crystal  symmetry  case  method  remark  result
PbSnS2  R-3m, No. 166  Cu substituting for Sn, substituted fraction x = 1/8  r²SCAN  -  a 4.172 angstrom; c lattice constant 40.57 angstrom; average of the 6 shortest interatomic distances from the doping site 2.672 angstrom; per-atom volume change ΔV/V0 -0.486 %
SrHfO3  Cmcm  Ce substituting for Sr (4-fold site), 1 in 8  GGA-PBEsol  -  substitution energy E_sub 1.42 eV
Ti2SbTe2  R-3m, No. 166  neutral Te interstitial, 35-atom supercell, referenced to the pure elements  TM  doubtful: it includes the strain energy of another functional's geometry  E_form 1.49 eV
Nb3CN2  Cmc21, No. 36  neutral N on the C site, cell size N_atoms = 24  revTPSS  -  density of electronic states g(E) within roughly 0.4 eV on either side of the Fermi level 0.324 states/eV per atom
Hf5Pt3  P63/mcm, No. 193  neutral Pt vacancy, supercell of 32 atoms, under platinum-rich conditions  SevenNet-0 (machine-learned potential)  -  E_form 3.33 eV
K2AuI3Br2  P-1, No. 2  -  HSE  -  average distance from Br to the nearest atom 2.456 angstrom
Ga2S2Te  I41md, No. 109  -  B3LYP  -  calculated max. energy gap near EF 3.400 eV; calculated HOMO-LUMO gap 3.400 eV
Cd4ZnTe5  Cm, No. 8  -  bond-order (force field)  without LO-TO splitting  ω_max(Γ) 229 1/cm